Tm3Al5O12 (Ia-3d): calculated and measured properties

Density
- calculated, HSE06+D3: 6.73 g/cm³
- calculated, DFT-r2SCAN: 6.58 g/cm³
- experiment: 6.48 g/cm³ (garnet)